Calculated properties

TiRhCu2Al8 (P422) by GGA-PBEsol -> density of states within about 0.4 eV of the Fermi energy 0.487 states/eV per atom